compound, space group, system, method, ionization energy [eV]
Cs3BP2(110) surface, C2/c, 19.8 Å film, r2SCAN, 2.48
Tl2MnCl2Br4(101) surface, I4/mmm, 22.8 Å film, PBEsol, 6.39
Si3Ge2Sn(100) surface, I-4m2, "4.0 Å film, hydrogen-capped", HISS, 5.20
La2Hf2O5Se2(101) surface, I4/mmm, 8.0 Å film, HISS+SOC, 4.74